## Si, N_i-Bi_Si complex, charge +2, atom: Si with 1 N at 1.74 Å, 2 Si at 2.32 Å and 1 Bi at 2.77 Å, 1.7 Å from the defect
r2SCAN ΔSCF results
remark: such values missed their lab check; one k-point can split like atoms by about 0.3 eV; the frozen core may make Si's shifts 10 to 20% too large
core-level Si 2p binding-energy shift (relative to the perfect crystal): 1.63 eV
initial-state part of the Si 2p shift (relative to the perfect crystal): 1.59 eV
final-state (screening) part of the Si 2p shift (relative to the perfect crystal): 0.04 eV

## bare monoclinic HfO2(-111), surface O atom (bonded to O and 2 Hf; 1.5 Å below the adsorbate-free surface's top heavy atom; one of 2 alike) beside reacted XeF2 (split into Xe (on Hf) and 2 × F (on Hf)), coverage 0.76 per nm²
r2SCAN on r2SCAN+rVV10 geometries results
remark: other products may be lower
Bader charge of O (ground state): -0.70 e
range of the initial-state O 1s shifts over the like atoms (highest less lowest): 0.16 eV